Computed values

NiCo7Si16 (space group Fm-3m) / DFT (r2SCAN) / L* value: 59 / CIELAB red-green coordinate a*: -1 / color parameter b*: -13 / CIELAB chroma: 13
CrNi5Rh2 (space group I4/mmm) / DFT (r2SCAN) / total magnetic moment per atom: 0.1 Bohr magnetons per atom